First-principles data

At the r²SCAN+rVV10 shifted to the HSE06 gap level, Bi2 Sc1 Te6 Tl3 (C2/m) shows a computed onset above band gap of 0.37 eV, an onset of direct absorption at 10 per μm of 1.90 eV, a direct absorption at 589 nm of 30 per μm and an efficiency of an ideal solar cell 0.5 μm thick by direct absorption of 21.8 %.
According to r²SCAN, Ca10(O2)(PO4)6 (P-3) has a mean Bader basin volume (Ca) of 11.9 Å³, a mean Bader basin volume (P) of 2.7 Å³ and a mean Bader basin volume (O) of 14.7 Å³.
According to r²SCAN, Mn3Pd12Te (P4/mmm) has a nearest neighbours (Mn–Pd) of 2.74 Å, a nearest neighbours (Pd–Pd) of 2.75 Å and a nearest neighbours (Pd–Te) of 2.78 Å.
At the r²SCAN level, Al2 C2 Ti1 V3 (P3m1) shows a reflectance (450 nm) of 47 %, a reflectance (550 nm) of 47 %, a reflectance (633 nm) of 45 % and a reflectance (650 nm) of 46 %.
At the r²SCAN level, Ce1 Gd1 O2 S1 (P3m1) shows a quadrupole coupling size (S) of 2.12 MHz and a highest NQR line (S) of 1.06 MHz.
At the r²SCAN level, Cu2 Pt1 Sn1 (Pmmn) shows a states at the Fermi level per eV per atom of its element (Cu 3d) of 0.12, a states at the Fermi level per eV per atom of its element (Pt 5d) of 0.30, a states at the Fermi level per eV per atom of its element (Sn 5s) of 0.12 and a states at the Fermi level per eV per atom of its element (Sn 5p) of 0.44.
According to r²SCAN, TiCrGeC (P-3m1) has an absorption of a small sphere in water (400 to 700 nm) of 12 μm²/μm³ and an absorption of a small sphere in water (700 to 1350 nm) of 5.0 μm²/μm³.
According to HSE, H4 K2 Pd1 (I4/mmm) has a computed least direct gap of 3.91 eV and a computed band gap with spin-orbit coupling of 3.87 eV.